First-principles data

At the DFT (r2SCAN) level, a (100) film of Fe2CoPdNi2 (about 11 Å thick (on the ordered crystal's own axes)) shows a net spin moment of 1.61 Bohr magnetons per atom. At the DFT (r2SCAN) level, a (110)-oriented bcc iron surface (11.8 Å thin film) shows a net spin moment of 2.72 Bohr magnetons per atom. At the HLE16 level, cobalt antimonate (#162) (remark: not the ground state) shows a net spin moment of 0.33 Bohr magnetons per atom. According to SOGGA, Co2Pt2Cu (#44) has a net spin moment of 0.81 Bohr magnetons per atom. At the DFT (r2SCAN) level, the (001) surface of Ba2CuP2O8 (C2/m) (13.2 Å film) (remark: not the ground state) shows a net spin moment of 0.08 Bohr magnetons per atom. According to DFT (PBEsol), a (110)-oriented VMn2As surface (#225) (12.0 Å thin film) (remark: doubtful) has a net spin moment of 0.18 Bohr magnetons per atom. At the DFT (r2SCAN) level, a (100)-oriented RuCrO4 surface (#65) (12.6 Å thin film) (remark: doubtful) shows a net spin moment of 0.35 Bohr magnetons per atom. At the hybrid DFT (HSE06) level, a (10-10)-oriented TaCrAlC surface (#186) (7.7 Å thin film) shows a net spin moment of 0.62 Bohr magnetons per atom. At the hybrid DFT (HSE06) level, a (11-20)-oriented CsMnVCl6 surface (#149) (12.6 Å thin film) shows a net spin moment of 0.78 Bohr magnetons per atom. According to HISS, Ti2Fe3Pt4 (#12) has a net spin moment of 1.05 Bohr magnetons per atom. At the DFT (PBEsol) level, Ti2VO4 (#43) shows a net spin moment of 0.14 Bohr magnetons per atom. At the BEEF-vdW level, Sc4MnCrCo6 (#12) shows a net spin moment of 0.68 Bohr magnetons per atom. According to DFT (LDA), VCdI4 (C2/m) has a net spin moment of 0.50 Bohr magnetons per atom. According to DFT (r2SCAN), a (110) film of CoGaGe (film thickness ~10 Å, plane indexed on the ordered lattice, Mn replacing the outermost Co atoms) has a net spin moment of 0.46 Bohr magnetons per atom. According to rVV10, CoNiAl2 (#123) has a net spin moment of 0.14 Bohr magnetons per atom. According to DFT (r2SCAN), a (010)-oriented Fe2Pt2PdNi surface (#8) (5.7 Å thin film) has a net spin moment of 1.46 Bohr magnetons per atom.